CuGaF₄ in Cmmm, with the lattice vectors of CuInF₄ / PBEsol (remark: doubtful) / density of states within about 0.2 eV of the Fermi level 0.276 states/eV per atom / spin polarisation near the Fermi level -66.89 %
LiO₈ in C2/m, +2% biaxial strain in (001), no Poisson relaxation / PBE+D3(BJ) / density of states within about 0.2 eV of the Fermi level 0.407 states/eV per atom / energy relative to the unstrained cell 1.373 meV/atom / mean in-plane stress, positive in tension 1.659 GPa
Ni in Im-3m / PBEsol / density of states within about 0.2 eV of the Fermi level 1.673 states/eV per atom / mean Fermi velocity 2.652 10⁵ m/s / spin polarisation near the Fermi level -62.44 % / largest spin moment on one atom 0.551 μB; vs experimental value: Ni (fcc, Fm-3m): ordered moment = 0.6 μB (for Ni, 0 K, neutron diffraction)
IrCoGeSi in P2₁, -0.75% uniaxial strain parallel to [100] / LAK (remark: doubtful) / density of states within about 0.2 eV of the Fermi level 0.208 states/eV per atom